Within MS2, Pb2CuWO6 in C2/m (remark: doubtful: it includes the strain energy of another functional's geometry) is found to have a formation energy of -1.51 eV/atom.
Within DFT (LDA), Ga₂SbNAs₂ in P3m1, trigonal (remark: doubtful: it includes the strain energy of another functional's geometry) is found to have a formation energy of 0.08 eV/atom.
Within TM, In₃Sc₅ in P4/mmm, tetragonal (remark: doubtful: it includes the strain energy of another functional's geometry) is found to have a formation energy of -0.39 eV/atom.
Within rev-vdW-DF2, ordered Sn₀.₅Si₄.₅C in P3m1, trigonal is found to have a formation energy of 0.63 eV/atom.
CuZn2AlTe4 in Aem2 was studied in SevenNet-0 (machine-learned potential), where its formation energy equals -0.43 eV/atom.
Within rev-vdW-DF2, SnZrSSe₃ in Cm, monoclinic is found to have a formation energy of -0.85 eV/atom.
Sn₂InNi₄Sb in Pmm2, orthorhombic was studied in DFT-HSE06, where its formation energy equals -0.17 eV/atom.
FeAcKH₆ in P3m1, trigonal was studied in mBEEF (remark: doubtful: it relaxed to a cell whose proportions differ from the given one's by over 8%), where its formation energy equals -0.38 eV/atom.
Within r2SCAN+D3(BJ)-ATM+SOC, PtIrRu₄W₂ in C2, monoclinic (C2 order) (remark: doubtful: it includes the strain energy of another functional's geometry) is found to have a formation energy of -0.24 eV/atom.
NiMn₄C₂As in P-6m2, hexagonal was studied in r2SCAN+rVV10, where its formation energy equals -0.06 eV/atom.
kesterite Cu₂CdGeSe₄ was studied in optB88-vdW (remark: doubtful: it includes the strain energy of another functional's geometry), where its formation energy equals -0.26 eV/atom.
Within DFT-r2SCAN, Cu2CdSnS4 in Pmm2 (remark: doubtful: it includes the strain energy of another functional's geometry) is found to have a formation energy of -0.49 eV/atom.
Zn₆SSe₂Te₃ in Aem2, orthorhombic was studied in r2SCAN+rVV10+SOC (remark: doubtful: it includes the strain energy of another functional's geometry), where its formation energy equals -0.66 eV/atom.
Within r2SCAN+D3(BJ), Mo₃NbS₇Se in P3m1, trigonal is found to have a formation energy of -1.07 eV/atom.
HgMg3S3Te in R3m was studied in DFT-HSE06 (remark: doubtful: it includes the strain energy of another functional's geometry), where its formation energy equals -1.12 eV/atom.
Ga₅N₂PAs₂ in R3m, rhombohedral was studied in DFT-r2SCAN, where its formation energy equals -0.24 eV/atom.
SiSb4Se7 in P-3m1 was studied in rev-vdW-DF2, where its formation energy equals -0.22 eV/atom.
Within DFT-r2SCAN, ordered RhAl₀.₅In₀.₅ in P-3m1, trigonal is found to have a formation energy of -0.79 eV/atom.
Within MACE-MPA-0 (machine-learned potential), Ni₂CoMo in P4/mmm, tetragonal is found to have a formation energy of 0.04 eV/atom.
Within DFT-r2SCAN, Cu₄LaBa₃ in P4/mmm, tetragonal is found to have a formation energy of 0.03 eV/atom.
Within DFT (LDA), HgB2C8N8 in P-3m1 (remark: doubtful: it includes the strain energy of another functional's geometry) is found to have a formation energy of 0.43 eV/atom.
Within DFT-PBEsol, RuIrNi2Cu8 in I4/mmm is found to have a formation energy of 0.11 eV/atom.
Within WC, AlGa₇As₂Sb₆ in Pm, monoclinic (remark: doubtful: it includes the strain energy of another functional's geometry) is found to have a formation energy of -0.16 eV/atom.
PbSnCr₆ in Pm-3, cubic was studied in RPA@r2SCAN, where its formation energy equals 0.32 eV/atom.
Ag2Au in P-3m1 was studied in DFT (LDA), where its formation energy equals -0.03 eV/atom.
Within HSE06+D3(BJ), C4S6 in P21/c (remark: doubtful: it includes the strain energy of another functional's geometry) is found to have a formation energy of 0.23 eV/atom.
Ni₆Sc₂B in Fm-3m, cubic was studied in SevenNet-0 (machine-learned potential), where its formation energy equals -0.56 eV/atom.
Ca3NiO4 in R-3c was studied in GAM (remark: doubtful: it includes the strain energy of another functional's geometry), where its formation energy equals -1.93 eV/atom.
Co3Pt5 in P4/mmm was studied in SCAN+rVV10, where its formation energy equals -0.23 eV/atom.
Ge3Sn4 in C2/m was studied in TM (remark: doubtful: it includes the strain energy of another functional's geometry), where its formation energy equals 0.09 eV/atom.
Within rev-vdW-DF2, W2TiMoTe8 in P3m1 is found to have a formation energy of -0.21 eV/atom.
Within SOGGA, CoHfC₂ in P4/nmm, tetragonal is found to have a formation energy of -0.42 eV/atom.